DFT results

Q: What does DFT (r2SCAN) give for La14MgSn (P4/mmm, no. 123)?
A: The net magnetization is 0.00 μB per atom.

Task: estimate the r2SCAN+U+rVV10 result for Rb2InVBr6 (I4/m, no. 87).
Answer: net magnetization 0.00 μB per atom